We ran HSE06@PBE on a (11-20) film of MgZnSe2 (about 8 Å thick, with O for the outermost Se) and found that its theoretical smallest direct gap is 3.232 eV. We ran PET-OMat-S (machine-learned potential) on the (010) surface of Zr3TiN2 (space group Amm2) (7.7 Å film) and found that its surface energy is 1.92 J/m2.